With RPBE//r2SCAN+rVV10, we obtain for the etch step *RuF3 + *F → RuF4(g) (the Ru is an adatom, and takes F from the terrace) on Ru(10-10) with a terrace F density of 1.1 per nm² (periodic surface cell, 0.92 nm² in area) (remark: not checked against measurements; its electronic state is in doubt; r2SCAN+rVV10's magnetism here may be an artefact; the open-shell product is less sure) a ΔE_des of the gaseous product of 3.74 eV and a desorption energy of the gas-phase product from its most stable adsorbed configuration found of 3.87 eV.

Calculations on an O vacancy near the interface of orthorhombic Hf0.5Zr0.5O2(100) on amorphous SiO2 (0.7 Å into the orthorhombic Hf0.5Zr0.5O2 from interface 1) with DFT-r2SCAN (remark: one site in one model; a metastable level in HSE06; the defect moves or rebonds away from this site; the same calculation in HSE06 missed its lab check) yield a (+2/+1) charge transition level above the VBM of orthorhombic Hf0.5Zr0.5O2 of 4.13 eV.

With r2SCAN-D4//ωB97X-D3(BJ), we obtain for gaseous Mo(CO)3 (name: tricarbonylmolybdenum) an electron affinity (adiabatic) of 1.35 eV.

Calculations on an In atom (with a share of the trapped electrons; neighbours O at 2.13, 2.24, 2.25 and 2.31 Å; nearest metal Ga at 2.78 Å; 2.2 Å from the defect) at an O vacancy (charge 0; the missing O was bonded to 3 Ga; nearest metals Ga at 1.5 Å, In at 2.2 Å, Ga at 2.8 Å, Ga at 2.9 Å and Ga at 3.4 Å) in a-InGaO (In:Ga = 1:2) with r2SCAN ΔSCF (remark: not checked against measurements; a learned potential made the glass) yield a ΔBE(In 3d) relative to the In mean in the defect-free film of -0.52 eV.

Calculations on a Cl atom (bonded to La of the surface; accepting 4 H bonds from O; one of 2 alike) of reacted SiH2Cl2 (split into SiH2 (on O) and 2 × Cl (on La)) on hydroxylated hexagonal La2O3(0001) (10.0 OH/nm²) (surface coverage 0.83 nm⁻²) with r2SCAN on r2SCAN+rVV10 geometries (remark: one of several forms of this termination; the surface is metastable, as it has a lower form; other products may be lower; a little less sure, as it converged slowly) yield a Q_Bader of Cl (final state, incl. core-hole charge) of 0.03 e and a Bader electrons gained by the adsorbate upon core-hole creation (overestimates the charge transfer) of 0.19.

With DD-PBE0 on HSE06 geometries, we obtain for Nb on Hf's site next to interstitial H in monoclinic HfO2 (P21/c) (charge -1, spin 1/2, about C1 symmetry, nucleus: Nb with 1 H at 1.76 Å and 7 O at 2.08 to 2.32 Å, part of the defect and with the most spin) (remark: transition-metal guests' couplings missed their lab check; much of the isotropic part may be the PAW potential's error; the PAW potential put a test molecule's isotropic part far off; the orbital term is left out, and may be large) an isotropic part of the ⁹³Nb hyperfine tensor of -305 MHz.

With RPBE ΔSCF on r2SCAN+rVV10 geometries, we obtain for a C atom (bonded to H and 2 C, and to Co of the surface) of intact adsorbed MgCp2 on adsorbate-free Co (0001) facet (surface coverage 1.19 nm⁻²) (remark: its lab check passed, but had no case like this; partly dissociated, with a bond stretched by over 18%; at best metastable, as a reacted form is lower) a C 1s core-level binding energy (CLBE, Fermi-level reference, aligned to one measured peak) of 284.45 eV.

Calculations on an O atom (neighbours Zn at 1.95 Å (which has 4 O), Zn at 1.96 Å (4 O), Zn at 1.98 Å (4 O), Zn at 2.04 Å (4 O)) in amorphous In-Zn oxide (In:Zn = 1:5) (defect-free, quenched sample 1, 1 eV broadening, energy scale calibrated to ZnO's measured peak) with LAK with a full core hole on r2SCAN geometries (remark: not checked against measurements; a learned potential made the glass) yield an oxygen K-edge photoabsorption cross section at peak 1 of 2 of 1.19 Mb and a σ_peak (O K-edge, 2nd of 2 peaks) of 0.42 Mb.